Simulation summary

compound  space group  case  method  remark  result  experiment
Rh4PdSi2  R-3m  -  PBEsol  -  bulk modulus 222 GPa  -
Mn8Ge (manganese germanide)  I4/mmm, tetragonal  -0.8% equibiaxial strain in (001)  HSE06  -  computed bandgap 0.00 eV  -
Cd3SeTe2  P-3m1, trigonal  -  vdW-DF3-opt2  -  E_f -0.33 eV per atom  -
yttrium orthoaluminate (YAlO3)  Pnma, orthorhombic  +2% equibiaxial strain in (100)  r2SCAN  -  a-axis lattice constant 5.238 Å; lattice parameter b 7.523 Å; unit cell dimension c 5.284 Å; density ρ 5.228 g/cm^3; mean nearest-neighbour distance 1.989 Å; minimum distance from O to its nearest neighbors 1.913 Å  YAlO3 (perovskite, Pnma): a = 3.68 Å (pseudocubic one-formula cell, on the paper's own axes); unstrained YAlO3 (perovskite, Pnma): density 5.35 g/cm³ (from unit-cell volume)
intermetallic Pt2NiIrAl6  P3m1, trigonal  -  HSE06  -  D(E) averaged from about 0.2 eV below to about 0.2 eV above EF 0.236 states/eV per atom  -
ScHfTaO6  P-31c  -  HLE17  doubtful  effective mass of electrons 1.70 m0  -
intermetallic SrPdIn  P-62m, hexagonal  -  HSE06  doubtful  D(E) averaged from about 0.2 eV below to about 0.2 eV above EF 0.444 states/eV per atom  -
Y2SeO6  I-42m, tetragonal  constrained to the Y2SO6 lattice  rMS-RPBEl  -  computed bandgap 4.15 eV  -
InGeP  R3m, rhombohedral  -  PET-OMat-S (machine-learned potential)  -  C44 11.26 GPa; νH 0.270; polycrystalline longitudinal elastic wave velocity vl 3.323 km/s; aggregate shear-wave velocity VS 1.865 km/s; Debye temperature derived from elastic moduli 214.9 K  -
TaNb3C2N2  P3m1  -  r2SCAN  -  a-axis lattice constant 3.001 Å; unit cell dimension c 11.46 Å; density ρ 9.507 g/cm^3; mean nearest-neighbour distance 2.225 Å  -
GaSb5Te9  P3m1  -  rVV10  without LO-TO splitting  top zone-centre optical mode 160 cm-1  -
Nb2V2Pt  Pm  Pm order with 55% unlike pairs  PET-MAD-S 1.6 (machine-learned potential)  -  E_f -0.21 eV per atom  -
intermetallic AgZrPd2  P63/mmc, hexagonal  -  EAM (force field)  -  arithmetic mean of the Voigt and Reuss shear moduli 16.36 GPa; Hill-averaged Young's modulus 47.14 GPa; C11 156.2 GPa; C12 146.0 GPa; C13 95.46 GPa; C33 217.6 GPa  -
C2Cl4N3P  Cmcm  at 1 GPa  TASK  -  computed smallest valence-to-conduction band gap at the same k-point 4.483 eV  -
ZnN2O6  Pa-3, cubic  -  r2SCAN+D3(BJ)  -  effective mass of electrons 8.07 m0  -
CS14  R-3m, rhombohedral  at p = 3 GPa  PBEsol+D3(BJ)  -  computed bandgap 1.66 eV  -
HfTeHI  R3m, rhombohedral  [1-100], [0001] shear strain component = +2.25%  r2SCAN+D3(BJ)  -  direction-averaged hole mass mh (harmonic mean) 0.599 m0; energy relative to the unstrained structure 0.382 meV per atom; σ_shear 0.249 GPa  -
KNaPo  P4/nmm, tetragonal  -  PBEsol  doubtful  direction-averaged hole mass mh (harmonic mean) 0.448 m0  -
LuAl2CNO  R-3m  -  r2SCAN  -  direction-averaged hole mass mh (harmonic mean) 0.441 m0  -
intermetallic ZrCo3  Pm-3m, cubic  -  r2SCAN  -  maximum local spin moment 1.171 μ_B  -
YGe3 (yttrium germanide)  I4/mmm, tetragonal  -  PBEsol  without LO-TO splitting  top zone-centre optical mode 200 cm-1  -
Ba4SrPbN2Bi2  Cmmm, orthorhombic  -  AM05  -  volume 31.2 Å³ per atom  -
Ca2CdZnO2S2  P3m1  -  HSEsol  -  computed bandgap 3.00 eV  -
Hg4Mg2SeTe5  Cm  -  r2SCAN  -  volume 33.7 Å³ per atom  -